YRhSi3 (Cmmm) by r²SCAN → colour CIELAB (L*) 71, colour CIELAB (a*) 0.00, colour CIELAB (b*) 0.00, colour CIELAB (C*) 0.00